First-principles data

F4LaTl [No. 123]
functional: AMSET without the carriers' screening of phonons (r2SCAN's bands fitted to HSE06's, with spin-orbit coupling)
mobility of electrons at 900 K by AMSET: 2 cm²/(V s)
peak power factor with electrons at 900 K by AMSET: 2.5 μW/(cm K²)
Seebeck coefficient with 10¹⁹ electrons per cm³ at 900 K by AMSET: -450 μV/K
peak figure of merit with electrons at 900 K for an assumed lattice: 0.19
mobility of electrons at 900 K by AMSET along the second-best axis: 2 cm²/(V s)
rate at which polar phonons scatter electrons in the pure crystal at 900 K: 1328.2 per ps

Sr2Sn [Pnma]
functional: AMSET without the carriers' screening of phonons (r2SCAN's bands fitted to HSE06's, with spin-orbit coupling)
mobility of electrons at 900 K by AMSET: 29 cm²/(V s)
peak power factor with electrons at 900 K by AMSET: 15.0 μW/(cm K²)
Seebeck coefficient with 10¹⁹ electrons per cm³ at 900 K by AMSET: -356 μV/K
peak figure of merit with electrons at 900 K for an assumed lattice: 0.79
mobility of electrons at 900 K by AMSET along the second-best axis: 18 cm²/(V s)
rate at which polar phonons scatter electrons in the pure crystal at 900 K: 150.9 per ps

HgMgTe2 [No. 122], temperature: 900, bands: hse06, carriers: electrons, doping: 19
functional: AMSET without the carriers' screening of phonons (r2SCAN's bands fitted to HSE06's, with spin-orbit coupling)
mobility of electrons at 900 K by AMSET: 63 cm²/(V s)
mobility of electrons at 900 K by AMSET along the second-best axis: 63 cm²/(V s)
share of polar phonons in the pure crystal's scattering of electrons at 900 K: 96 %
rate at which polar phonons scatter electrons in the pure crystal at 900 K: 167.7 per ps
mobility with 10¹⁹ electrons per cm³ at 900 K by AMSET: 54 cm²/(V s)
conductivity with 10¹⁹ electrons per cm³ at 900 K by AMSET: 86 S/cm

La2O4Zn [No. 138], temperature: 900, bands: hse06, carriers: electrons, doping: 19
functional: AMSET without the carriers' screening of phonons (r2SCAN's bands fitted to HSE06's, with spin-orbit coupling)
mobility of electrons at 900 K by AMSET: 3 cm²/(V s)
mobility of electrons at 900 K by AMSET along the second-best axis: 4 cm²/(V s)
share of polar phonons in the pure crystal's scattering of electrons at 900 K: 99 %
rate at which polar phonons scatter electrons in the pure crystal at 900 K: 657.8 per ps
mobility with 10¹⁹ electrons per cm³ at 900 K by AMSET: 3 cm²/(V s)
conductivity with 10¹⁹ electrons per cm³ at 900 K by AMSET: 5 S/cm

AlCu2GaS2Se2 [No. 5]
functional: AMSET without the carriers' screening of phonons (r2SCAN's bands fitted to HSE06's, with spin-orbit coupling)
mobility of electrons at 900 K by AMSET: 90 cm²/(V s)
peak power factor with electrons at 900 K by AMSET: 7.4 μW/(cm K²)
Seebeck coefficient with 10¹⁹ electrons per cm³ at 900 K by AMSET: -239 μV/K
peak figure of merit with electrons at 900 K for an assumed lattice: 0.49
mobility of electrons at 900 K by AMSET along the second-best axis: 89 cm²/(V s)
rate at which polar phonons scatter electrons in the pure crystal at 900 K: 77.1 per ps

Mg2O3Zn [No. 164]
functional: AMSET without the carriers' screening of phonons (r2SCAN's bands fitted to HSE06's, with spin-orbit coupling)
mobility of electrons at 900 K by AMSET: 12 cm²/(V s)
peak power factor with electrons at 900 K by AMSET: 2.0 μW/(cm K²)
Seebeck coefficient with 10¹⁹ electrons per cm³ at 900 K by AMSET: -271 μV/K
peak figure of merit with electrons at 900 K for an assumed lattice: 0.15
mobility of electrons at 900 K by AMSET along the second-best axis: 12 cm²/(V s)
rate at which polar phonons scatter electrons in the pure crystal at 900 K: 401.2 per ps

chalcopyrite As2BeGe
functional: AMSET without the carriers' screening of phonons (r2SCAN's bands fitted to HSE06's, with spin-orbit coupling)
mobility of electrons at 900 K by AMSET: 126 cm²/(V s)
peak power factor with electrons at 900 K by AMSET: 72.7 μW/(cm K²)
Seebeck coefficient with 10¹⁹ electrons per cm³ at 900 K by AMSET: -411 μV/K
peak figure of merit with electrons at 900 K for an assumed lattice: 1.86
mobility of electrons at 900 K by AMSET along the second-best axis: 148 cm²/(V s)
rate at which polar phonons scatter electrons in the pure crystal at 900 K: 27.7 per ps

chalcopyrite lithium gallium telluride [No. 122]
functional: AMSET without the carriers' screening of phonons (r2SCAN's bands fitted to HSE06's, with spin-orbit coupling)
mobility of electrons at 900 K by AMSET: 7 cm²/(V s)
peak power factor with electrons at 900 K by AMSET: 14.6 μW/(cm K²)
Seebeck coefficient with 10¹⁹ electrons per cm³ at 900 K by AMSET: -525 μV/K
peak figure of merit with electrons at 900 K for an assumed lattice: 0.91
mobility of electrons at 900 K by AMSET along the second-best axis: 8 cm²/(V s)
rate at which polar phonons scatter electrons in the pure crystal at 900 K: 221.1 per ps

AlInO6Zn3 [No. 160]
functional: AMSET without the carriers' screening of phonons (r2SCAN's bands fitted to HSE06's, with spin-orbit coupling)
mobility of electrons at 900 K by AMSET: 15 cm²/(V s)
peak power factor with electrons at 900 K by AMSET: 2.1 μW/(cm K²)
Seebeck coefficient with 10¹⁹ electrons per cm³ at 900 K by AMSET: -268 μV/K
peak figure of merit with electrons at 900 K for an assumed lattice: 0.17
mobility of electrons at 900 K by AMSET along the second-best axis: 17 cm²/(V s)
rate at which polar phonons scatter electrons in the pure crystal at 900 K: 328.2 per ps

MgZnSe2 [P-4m2]
functional: AMSET without the carriers' screening of phonons (r2SCAN's bands fitted to HSE06's, with spin-orbit coupling)
mobility of electrons at 900 K by AMSET: 54 cm²/(V s)
peak power factor with electrons at 900 K by AMSET: 4.3 μW/(cm K²)
Seebeck coefficient with 10¹⁹ electrons per cm³ at 900 K by AMSET: -224 μV/K
peak figure of merit with electrons at 900 K for an assumed lattice: 0.30
mobility of electrons at 900 K by AMSET along the second-best axis: 55 cm²/(V s)
rate at which polar phonons scatter electrons in the pure crystal at 900 K: 158.1 per ps

Ga2Se2Te [No. 109], temperature: 900, bands: hse06, carriers: electrons, doping: 19
functional: AMSET without the carriers' screening of phonons (r2SCAN's bands fitted to HSE06's, with spin-orbit coupling)
mobility of electrons at 900 K by AMSET: 17 cm²/(V s)
mobility of electrons at 900 K by AMSET along the second-best axis: 17 cm²/(V s)
share of polar phonons in the pure crystal's scattering of electrons at 900 K: 96 %
rate at which polar phonons scatter electrons in the pure crystal at 900 K: 184.0 per ps
mobility with 10¹⁹ electrons per cm³ at 900 K by AMSET: 15 cm²/(V s)
conductivity with 10¹⁹ electrons per cm³ at 900 K by AMSET: 25 S/cm

CdSSeZn [No. 160]
functional: AMSET without the carriers' screening of phonons (r2SCAN's bands fitted to HSE06's, with spin-orbit coupling)
mobility of electrons at 900 K by AMSET: 60 cm²/(V s)
peak power factor with electrons at 900 K by AMSET: 4.4 μW/(cm K²)
Seebeck coefficient with 10¹⁹ electrons per cm³ at 900 K by AMSET: -215 μV/K
peak figure of merit with electrons at 900 K for an assumed lattice: 0.31
mobility of electrons at 900 K by AMSET along the second-best axis: 61 cm²/(V s)
rate at which polar phonons scatter electrons in the pure crystal at 900 K: 152.1 per ps

chalcopyrite MgP2Sn, temperature: 900, bands: hse06, carriers: electrons, doping: 19
functional: AMSET without the carriers' screening of phonons (r2SCAN's bands fitted to HSE06's, with spin-orbit coupling)
mobility of electrons at 900 K by AMSET: 72 cm²/(V s)
mobility of electrons at 900 K by AMSET along the second-best axis: 72 cm²/(V s)
share of polar phonons in the pure crystal's scattering of electrons at 900 K: 92 %
rate at which polar phonons scatter electrons in the pure crystal at 900 K: 70.2 per ps
mobility with 10¹⁹ electrons per cm³ at 900 K by AMSET: 52 cm²/(V s)
conductivity with 10¹⁹ electrons per cm³ at 900 K by AMSET: 84 S/cm

Lu2UO6 [P321], temperature: 900, bands: hse06, carriers: electrons, doping: 19
functional: AMSET without the carriers' screening of phonons (r2SCAN's bands fitted to HSE06's, with spin-orbit coupling)
mobility of electrons at 900 K by AMSET: 0.0 cm²/(V s)
mobility of electrons at 900 K by AMSET along the second-best axis: 0.0 cm²/(V s)
share of polar phonons in the pure crystal's scattering of electrons at 900 K: 8 %
rate at which polar phonons scatter electrons in the pure crystal at 900 K: 3.1 per ps
mobility with 10¹⁹ electrons per cm³ at 900 K by AMSET: 0.0 cm²/(V s)
conductivity with 10¹⁹ electrons per cm³ at 900 K by AMSET: 0.00 S/cm

KP3Zn4 [No. 166]
functional: AMSET without the carriers' screening of phonons (r2SCAN's bands fitted to HSE06's, with spin-orbit coupling)
mobility of electrons at 900 K by AMSET: 13 cm²/(V s)
peak power factor with electrons at 900 K by AMSET: 27.0 μW/(cm K²)
Seebeck coefficient with 10¹⁹ electrons per cm³ at 900 K by AMSET: -496 μV/K
peak figure of merit with electrons at 900 K for an assumed lattice: 1.31
mobility of electrons at 900 K by AMSET along the second-best axis: 19 cm²/(V s)
rate at which polar phonons scatter electrons in the pure crystal at 900 K: 319.7 per ps

gamma-lithium metaborate
functional: AMSET without the carriers' screening of phonons (r2SCAN's bands fitted to HSE06's, with spin-orbit coupling)
mobility of electrons at 900 K by AMSET: 10 cm²/(V s)
peak power factor with electrons at 900 K by AMSET: 2.4 μW/(cm K²)
Seebeck coefficient with 10¹⁹ electrons per cm³ at 900 K by AMSET: -311 μV/K
peak figure of merit with electrons at 900 K for an assumed lattice: 0.18
mobility of electrons at 900 K by AMSET along the second-best axis: 9 cm²/(V s)
rate at which polar phonons scatter electrons in the pure crystal at 900 K: 314.0 per ps

MgSe3Zn2 [No. 36], temperature: 900, bands: hse06, carriers: electrons, doping: 19
functional: AMSET without the carriers' screening of phonons (r2SCAN's bands fitted to HSE06's, with spin-orbit coupling)
mobility of electrons at 900 K by AMSET: 62 cm²/(V s)
mobility of electrons at 900 K by AMSET along the second-best axis: 63 cm²/(V s)
share of polar phonons in the pure crystal's scattering of electrons at 900 K: 95 %
rate at which polar phonons scatter electrons in the pure crystal at 900 K: 143.3 per ps
mobility with 10¹⁹ electrons per cm³ at 900 K by AMSET: 52 cm²/(V s)
conductivity with 10¹⁹ electrons per cm³ at 900 K by AMSET: 84 S/cm

Cd4Se3S [Pmn21]
functional: AMSET without the carriers' screening of phonons (r2SCAN's bands fitted to HSE06's, with spin-orbit coupling)
mobility of electrons at 900 K by AMSET: 78 cm²/(V s)
peak power factor with electrons at 900 K by AMSET: 4.2 μW/(cm K²)
Seebeck coefficient with 10¹⁹ electrons per cm³ at 900 K by AMSET: -195 μV/K
peak figure of merit with electrons at 900 K for an assumed lattice: 0.30
mobility of electrons at 900 K by AMSET along the second-best axis: 76 cm²/(V s)
rate at which polar phonons scatter electrons in the pure crystal at 900 K: 136.6 per ps

O3Rb2Sn2 [No. 166]
functional: AMSET without the carriers' screening of phonons (r2SCAN's bands fitted to HSE06's, with spin-orbit coupling)
mobility of electrons at 900 K by AMSET: 9 cm²/(V s)
peak power factor with electrons at 900 K by AMSET: 6.2 μW/(cm K²)
Seebeck coefficient with 10¹⁹ electrons per cm³ at 900 K by AMSET: -367 μV/K
peak figure of merit with electrons at 900 K for an assumed lattice: 0.36
mobility of electrons at 900 K by AMSET along the second-best axis: 10 cm²/(V s)
rate at which polar phonons scatter electrons in the pure crystal at 900 K: 352.7 per ps

Rb2W2O7 (rubidium ditungstate) [No. 14]
functional: AMSET without the carriers' screening of phonons (r2SCAN's bands fitted to HSE06's, with spin-orbit coupling)
mobility of electrons at 900 K by AMSET: 1 cm²/(V s)
peak power factor with electrons at 900 K by AMSET: 2.7 μW/(cm K²)
Seebeck coefficient with 10¹⁹ electrons per cm³ at 900 K by AMSET: -508 μV/K
peak figure of merit with electrons at 900 K for an assumed lattice: 0.20
mobility of electrons at 900 K by AMSET along the second-best axis: 1 cm²/(V s)
rate at which polar phonons scatter electrons in the pure crystal at 900 K: 1054.0 per ps

Cd2STe [No. 160]
functional: AMSET without the carriers' screening of phonons (r2SCAN's bands fitted to HSE06's, with spin-orbit coupling)
mobility of electrons at 900 K by AMSET: 70 cm²/(V s)
peak power factor with electrons at 900 K by AMSET: 4.7 μW/(cm K²)
Seebeck coefficient with 10¹⁹ electrons per cm³ at 900 K by AMSET: -210 μV/K
peak figure of merit with electrons at 900 K for an assumed lattice: 0.33
mobility of electrons at 900 K by AMSET along the second-best axis: 70 cm²/(V s)
rate at which polar phonons scatter electrons in the pure crystal at 900 K: 132.2 per ps

Bi3LaTe6 [No. 11]
functional: AMSET without the carriers' screening of phonons (r2SCAN's bands fitted to HSE06's, with spin-orbit coupling)
mobility of electrons at 900 K by AMSET: 12 cm²/(V s)
peak power factor with electrons at 900 K by AMSET: 4.3 μW/(cm K²)
Seebeck coefficient with 10¹⁹ electrons per cm³ at 900 K by AMSET: -174 μV/K
peak figure of merit with electrons at 900 K for an assumed lattice: 0.30
mobility of electrons at 900 K by AMSET along the second-best axis: 15 cm²/(V s)
rate at which polar phonons scatter electrons in the pure crystal at 900 K: 216.0 per ps

La3AgSnS7 [P63], temperature: 900, carriers: electrons, doping: 19
functional: AMSET, without screening, in r2SCAN with spin-orbit coupling
mobility of electrons at 900 K by AMSET: 1 cm²/(V s)
Seebeck coefficient with 10¹⁹ electrons per cm³ at 900 K by AMSET: -556 μV/K
peak power factor with electrons at 900 K by AMSET: 3.4 μW/(cm K²)

spinel zinc indate
functional: AMSET without the carriers' screening of phonons (r2SCAN's bands fitted to HSE06's, with spin-orbit coupling)
mobility of electrons at 900 K by AMSET: 27 cm²/(V s)
peak power factor with electrons at 900 K by AMSET: 3.1 μW/(cm K²)
Seebeck coefficient with 10¹⁹ electrons per cm³ at 900 K by AMSET: -244 μV/K
peak figure of merit with electrons at 900 K for an assumed lattice: 0.22
mobility of electrons at 900 K by AMSET along the second-best axis: 27 cm²/(V s)
rate at which polar phonons scatter electrons in the pure crystal at 900 K: 253.4 per ps

As4Cd3Cu2O16 [No. 1]
functional: AMSET without the carriers' screening of phonons (r2SCAN's bands fitted to HSE06's, with spin-orbit coupling)
mobility of electrons at 900 K by AMSET: 0.0 cm²/(V s)
peak power factor with electrons at 900 K by AMSET: 0.2 μW/(cm K²)
Seebeck coefficient with 10¹⁹ electrons per cm³ at 900 K by AMSET: -588 μV/K
peak figure of merit with electrons at 900 K for an assumed lattice: 0.02
mobility of electrons at 900 K by AMSET along the second-best axis: 0.0 cm²/(V s)
rate at which polar phonons scatter electrons in the pure crystal at 900 K: 1778.9 per ps

Al2Cu2S3Te [No. 5]
functional: AMSET without the carriers' screening of phonons (r2SCAN's bands fitted to HSE06's, with spin-orbit coupling)
mobility of electrons at 900 K by AMSET: 55 cm²/(V s)
peak power factor with electrons at 900 K by AMSET: 11.2 μW/(cm K²)
Seebeck coefficient with 10¹⁹ electrons per cm³ at 900 K by AMSET: -298 μV/K
peak figure of merit with electrons at 900 K for an assumed lattice: 0.58
mobility of electrons at 900 K by AMSET along the second-best axis: 56 cm²/(V s)
rate at which polar phonons scatter electrons in the pure crystal at 900 K: 91.5 per ps

Be2MgTe3 [No. 9]
functional: AMSET without the carriers' screening of phonons (r2SCAN's bands fitted to HSE06's, with spin-orbit coupling)
mobility of electrons at 900 K by AMSET: 34 cm²/(V s)
peak power factor with electrons at 900 K by AMSET: 17.8 μW/(cm K²)
Seebeck coefficient with 10¹⁹ electrons per cm³ at 900 K by AMSET: -373 μV/K
peak figure of merit with electrons at 900 K for an assumed lattice: 0.81
mobility of electrons at 900 K by AMSET along the second-best axis: 36 cm²/(V s)
rate at which polar phonons scatter electrons in the pure crystal at 900 K: 110.8 per ps

WTeS [P-3m1]
functional: AMSET without the carriers' screening of phonons (r2SCAN's bands fitted to HSE06's, with spin-orbit coupling)
mobility of electrons at 900 K by AMSET: 39 cm²/(V s)
peak power factor with electrons at 900 K by AMSET: 72.5 μW/(cm K²)
Seebeck coefficient with 10¹⁹ electrons per cm³ at 900 K by AMSET: -442 μV/K
peak figure of merit with electrons at 900 K for an assumed lattice: 2.68
mobility of electrons at 900 K by AMSET along the second-best axis: 45 cm²/(V s)
rate at which polar phonons scatter electrons in the pure crystal at 900 K: 22.7 per ps

Ga7InN8 [No. 8]
functional: AMSET without the carriers' screening of phonons (r2SCAN's bands fitted to HSE06's, with spin-orbit coupling)
mobility of electrons at 900 K by AMSET: 78 cm²/(V s)
peak power factor with electrons at 900 K by AMSET: 5.1 μW/(cm K²)
Seebeck coefficient with 10¹⁹ electrons per cm³ at 900 K by AMSET: -214 μV/K
peak figure of merit with electrons at 900 K for an assumed lattice: 0.34
mobility of electrons at 900 K by AMSET along the second-best axis: 77 cm²/(V s)
rate at which polar phonons scatter electrons in the pure crystal at 900 K: 101.7 per ps

thortveitite-type In2Ge2O7 [C2/m]
functional: AMSET without the carriers' screening of phonons (r2SCAN's bands fitted to HSE06's, with spin-orbit coupling)
mobility of electrons at 900 K by AMSET: 7 cm²/(V s)
peak power factor with electrons at 900 K by AMSET: 1.4 μW/(cm K²)
Seebeck coefficient with 10¹⁹ electrons per cm³ at 900 K by AMSET: -282 μV/K
peak figure of merit with electrons at 900 K for an assumed lattice: 0.11
mobility of electrons at 900 K by AMSET along the second-best axis: 6 cm²/(V s)
rate at which polar phonons scatter electrons in the pure crystal at 900 K: 856.4 per ps

AlBiO6Te [No. 149], temperature: 900, carriers: electrons, doping: 19
functional: AMSET, without screening, in r2SCAN with spin-orbit coupling
mobility of electrons at 900 K by AMSET: 2 cm²/(V s)
Seebeck coefficient with 10¹⁹ electrons per cm³ at 900 K by AMSET: -412 μV/K
peak power factor with electrons at 900 K by AMSET: 2.3 μW/(cm K²)

CdSe3Zn2 [No. 9]
functional: AMSET without the carriers' screening of phonons (r2SCAN's bands fitted to HSE06's, with spin-orbit coupling)
mobility of electrons at 900 K by AMSET: 92 cm²/(V s)
peak power factor with electrons at 900 K by AMSET: 4.9 μW/(cm K²)
Seebeck coefficient with 10¹⁹ electrons per cm³ at 900 K by AMSET: -194 μV/K
peak figure of merit with electrons at 900 K for an assumed lattice: 0.34
mobility of electrons at 900 K by AMSET along the second-best axis: 91 cm²/(V s)
rate at which polar phonons scatter electrons in the pure crystal at 900 K: 119.3 per ps